Calculated properties

According to r2SCAN ΔSCF on r2SCAN+rVV10 geometries, a surface Zn atom (bonded to 3 O, and to Cl of the adsorbate; 1.3 Å below the adsorbate-free surface's top heavy atom; one of 2 alike) beside reacted AlCl3 (split into AlCl2 (on O and Zn) and Cl (on Zn)) on (0001) face of wurtzite-structure ZnO after hydroxylation, carrying 5.6 OH bridges per nm² (coverage 0.92 per nm²) (remark: its lab check passed, but had no case like this; the slab has an unscreened polarization field; the slab's own field lowers the top's lines by roughly 0.2 eV against the substrate's; its calibration, in a metal, may not carry over; other products may be lower) has a core-level Zn 2p3/2 binding energy (from the vacuum level of the adsorbate-free surface, calibrated to one measured line) of 1024.50 eV.